When the CO adsorbate on Mo(110) is calculated with optB88-vdW//rev-vdW-DF2 (remark: the same calculation in rev-vdW-DF2 missed its lab check on binding energies), the harmonic free energy of adsorption at 10 Pa (200 °C) is -0.77 eV, the harmonic free energy of adsorption at 10 Pa (300 °C) is -0.53 eV and the harmonic free energy of adsorption at 10 Pa (400 °C) is -0.30 eV.

When an O atom (bonded to 1 In and 2 Zn at 1.87 to 2.08 Å) in amorphous In-Zn oxide (In:Zn = 1:3) (defect-free, quenched sample 4) is calculated with HSE06 on r²SCAN geometries (remark: such values missed their lab check; a learned potential made the glass), the quadrupole coupling C_Q of ¹⁷O is 3.91 MHz.

We ran harmonic transition-state theory on optB88-vdW//rev-vdW-DF2 on the reaction Ni(CH2CHCH2)* → Ni* + CH2CHCH2* on Ni-terminated δ-Ni2Si(100) (axes b < a < c) (remark: the same calculation in rev-vdW-DF2 missed its lab check on barriers; the saddle has no imaginary mode on a rigid slab) and found that its log10 of the forward rate constant in s⁻¹ (200 °C) is 10.9, its log10 of the forward rate constant in s⁻¹ (300 °C) is 11.3, its log10 of the forward rate constant in s⁻¹ (400 °C) is 11.5 and its log10 of the backward rate constant in s⁻¹ (300 °C, per site at unit coverages) is 10.4.

When interstitial H paired with a vacancy on the N sublattice (Hᵢ–V_N) in 2H-AlN (charge -1, spin 1/2, about C1 symmetry, nucleus: Al with 3 N at 1.90 to 1.94 Å, 3.07 Å from the atom with the most spin) is calculated with PBEsol on HSE06 geometries, the quadrupole coupling eQVzz/h of ²⁷Al is 3.60 MHz and the net spin on the atom (in its Voronoi cell) is 0.158 electrons.

When an O atom (bonded to 3 Ga at 1.85 to 1.90 Å) in InGaZnO₄ in the amorphous state (quenched sample no. 2, free of defects) is calculated with LAK on r²SCAN geometries (remark: such values missed their lab check; a learned potential made the glass), the quadrupole coupling C_Q of ¹⁷O is 3.70 MHz.

When the gas-phase dissociative ionization e⁻ + Ta(NtBu)(OH)3 → Ta(OH)3 + NtBu⁺ (rearranged) + 2 e⁻ is calculated with PBE0-D3(BJ)//ωB97X-D3(BJ) (remark: not checked against measurements), the thermochemical threshold energy at 0 K is 11.81 eV.

We ran LAK on r²SCAN geometries on an H atom (neighbours In at 1.89 Å (which has 4 O), In at 2.00 Å (5 O); nearest O at 2.77 and 2.77 Å) at an O vacancy holding one H (charge +1; as H on metal; the missing O was bonded to 2 In and 2 Zn; nearest metals In at 2.0 Å, Zn at 2.2 Å, In at 2.3 Å, Zn at 2.6 Å and In at 3.4 Å) in amorphous In-Ga-Zn oxide (In:Ga:Zn = 4:2:3) (remark: such values missed their lab check, which had only other elements; a learned potential made the glass) and found that its quadrupole coupling C_Q of ²H is 0.036 MHz and its field-gradient asymmetry η is 0.86.

We ran r2SCAN meta-GGA on Al5W (P6322) (remark: not checked against measurements) and found that its share of the Fermi surface area (open sheets) is 93 % and its share of the Fermi surface area (closed electron pockets) is 6 %.

We ran optB88-vdW//r²SCAN+rVV10 on the reaction C5H7O2* + H2O → Hacac + OH* at a full inhibitor layer of acetylacetone (enol) (bound by Hacac + OH* → C5H7O2* + H2O; 3.1 per nm²) on non-crystalline Ta₂O₅ with 4.7 surface OH groups per square nanometer (1.27 nm² surface unit cell) (remark: r2SCAN+rVV10 missed its lab check on layers' densities and losses; one patch of a glass that a learned potential made; the slab has a lower form) and found that its reaction energy (from the separated reactants to the adsorbed products) is -0.39 eV, its reaction energy (from the separated reactants to the separated products) is 1.19 eV, its reaction energy (from the separated reactants to the separated products, with the surface annealed) is 1.05 eV and its desorption energy of the gaseous product is 1.58 eV.

When Al(CH₃CH(CH₃)O)Cl dissociation to Al(CH₃CH(CH₃)O) + Cl on γ-TiAl(110) (Al-terminated, all species adsorbed) is calculated with RPBE//rev-vdW-DF2 (remark: this method puts whole depositions too far uphill), the reaction energy (each species adsorbed separately) is 0.65 eV.

When Mo incorporated on the Ge sublattice (Mo_Ge) in tetragonal GeO₂ (ground-state structure at each charge state q) is calculated with r2SCAN meta-GGA (remark: not checked against measurements), the relaxation volume (charge 0) is 6.8 Å³.

When the reaction [C4H7O2]* + MoCl5 → Cl* + [C4H7O2]MoCl4* at a full inhibitor layer of butanoic acid (bound by nPrCOOH + OH* → C4H7O2* + H2O; 4.5 per nm²) on amorphous Al2O3 with 7.2 OH per nm² (1.11 nm² cell, gas at 10 Pa) is calculated with transition-state theory on rev-vdW-DF2//r²SCAN+rVV10 (remark: not checked against measurements; from a constrained structure, not a true saddle; in the adsorbed product the ligand only bridges to the surface; one patch of a glass that a learned potential made; the constraint may raise the top; the slab has a lower form; with estimated vibrations), the log10 of the reverse rate constant in s⁻¹ (400 °C) is 6.2.

We ran r2SCAN meta-GGA on interstitial F (Fᵢ) in monoclinic HfO₂ (P2₁/c) (overall spin moment 2 μB when the defect charge is +1, 1 μB when it is 0, metastable arrangement when it is 0) (remark: the same atoms are lower as another defect; one charge would lose its carrier to a band; the host also self-traps holes; such energies were too low in their lab check) and found that its vertical photoionization energy (hole release from charge +1) is 1.14 eV.

When antipolar Pbca-HfO₂ with 3.12% of the host cations replaced by magnesium and 1.56% of the oxygen sites left vacant to compensate (σ = 0, single SQS configuration, Hf₃₁MgO₆₃) is calculated with r²SCAN+rVV10, the effective coordination number of Mg is 5.9, the mean bond length of Mg is 2.127 Å, the effective coordination number of Hf is 6.8, the mean bond length of Hf is 2.130 Å, the effective coordination number of O is 3.4 and the mean bond length of O is 2.128 Å.

We ran r²SCAN+rVV10//rev-vdW-DF2 on Ti(N(CH3)2)2(NH2) adsorbed on N/Ti-terminated TiN(100) (remark: the same calculation in rev-vdW-DF2 missed its lab check) and found that its formation energy (against Ti(s), CH4(g), NH3(g) and H2(g)) is 0.47 eV.

We ran optB88-vdW//rev-vdW-DF2 on the reaction Mo(CH3C(CH2)(CH3)N)* → Mo* + CH3C(CH2)(CH3)N* on Si-terminated hexagonal MoSi2(10-11) (remark: the same calculation in rev-vdW-DF2 missed its lab check; the saddle has no imaginary mode on a rigid slab; the surface itself rearranges; the barrier may be too low, as DFT didn't follow the whole path; a much lower path may exist) and found that its activation barrier from the adsorbed reactant is 1.46 eV.

When Ta incorporated on the C sublattice (Ta_C) in 3C-SiC (F4̄3m) (q = +3, off-site relaxation to a geometry resembling Ta_i + neighboring vacancy, w/o free-carrier scattering) is calculated with HSE06 (partly with r²SCAN force constants) + T-matrix and Boltzmann transport (remark: the same calculation in r2SCAN missed its lab check on dopants that give free carriers; the defect's scattering is probably a little low; may not be converged in the phonon mesh), the lattice thermal conductivity at 300 K (1e17 defects/cm³) is 532 W/(m K), the lattice thermal conductivity at 300 K (1e18 defects/cm³) is 478 W/(m K), the lattice thermal conductivity at 300 K (1e19 defects/cm³) is 311 W/(m K) and the lattice thermal conductivity at 300 K (1e20 defects/cm³) is 115 W/(m K).

When GaAs (F4̄3m) (compression ∥ [110], all other σij = 0) is calculated with r2SCAN meta-GGA (remark: past the first instability in r2SCAN), the volume change (at 16% compressive strain) is -9.5 %, the volume change (at 16.6% compressive strain) is -9.7 % and the volume change (at 18% compressive strain) is -9.8 %.

We ran r²SCAN+rVV10 on the reaction O-H* + AlMe3 → O-AlMe2* + CH4 (AlMe3 = trimethylaluminium) on non-crystalline SiO₂ with 4.1 surface OH groups per square nanometer (1.45 nm² surface unit cell) (remark: one patch of a glass that a learned potential made; the slab has a lower form) and found that its length of the new Al-O bond in the product is 1.83 Å.

When Ti diffusion along the (101̄1)[12̄10] symmetric tilt grain boundary in hcp Ru is calculated with r2SCAN meta-GGA (remark: this method missed its lab check), the energy of the substitutional Ti above the most stable state of Ti there is 0.00 eV and the energy of the pair of substitutional Ti and a vacancy on Ru sites above the most stable state of Ti there is 1.93 eV.

We ran r²SCAN+rVV10//PBE0-D3(BJ) on the gas-phase reaction CH3CH2CHCH2 → CH2CHCH2 + CH3 and found that its reaction enthalpy at 298 K is 273.7 kJ/mol.

We ran ωB97M-V/SMD//B3LYP-D4 on the cleavage of the Ge–H bond in the GeH(SiH₃)F–H cluster model of SiGe by HF₂⁻ in aqueous solution (3 additional explicit waters, etchant concentration 1 mol/L, direct mechanism with no adduct formation, alternative to the lowest-energy path located) (remark: this method missed its lab check; ωB97M-V's barriers for Ge and SiGe are far above those from measured etch rates) and found that its Gibbs energy barrier at 25 °C (largest rise from the reactants or any minimum reached first) is 119.1 kJ/mol.

We ran r²SCAN on r²SCAN+rVV10 geometries on a Cl atom (bonded to Mo, and to Si of the surface; one of 2 alike) of intact adsorbed MoCl5 on bare Pnma-NiSi(010) (shortest cell edge along b) (0.89 nm⁻² coverage) (remark: the thin slab distorts; the surface is metastable, as it has a lower form; partly dissociated, with a bond stretched by over 18%; at best metastable, as a reacted form is lower) and found that its Bader charge of Cl (ground state) is -0.69 e, its Bader charge of Cl (with the core hole, counting its charge) is -0.09 e, its adsorbate's gain of Bader electrons with the core hole (which overstates the charge transfer) is 0.53 and its range of the initial-state Cl 2p3/2 shifts over the like atoms (highest less lowest) is 0.25 eV.

When wurtzite GaN alloyed with Sc at 45.8% of the cation sites (σ = 0, single SQS configuration, Ga₂₆Sc₂₂N₄₈) is calculated with DFT-LDA (remark: the same calculation in r2SCAN+rVV10 missed its lab check), the optical permittivity perpendicular to c is 6.30 and the optical permittivity along c is 6.56.